Simulation summary

| formula | symmetry | experimental value | theory | ΔH_f [eV per atom] |
|---|---|---|---|---|
| VFe4CoSi2 | R3m | - | r2SCAN | -0.33 |
| rhombohedral NaAg3Cu12O8 | R-3m | - | r²SCAN+U | -0.57 |
| tetragonal Li2La2Pr4Ga | I4/mmm | - | PBEsol | -0.05 |
| tetragonal VO(AsO4) | P4/n | - | r²SCAN+rVV10 | -1.90 |
| orthorhombic ZnNi4O8 | Imm2 | - | r²SCAN+U | -0.96 |
| rock-salt CaTe | - | formation enthalpy -263.6 kJ/mol (B1, 298.15 K) | HSE06 | -1.85 |
| cubic MnAu3 | Pm-3m | - | r2SCAN | -0.19 |
| tetragonal LaBe2N2 | P4/mbm | - | r²SCAN+rVV10 | -1.30 |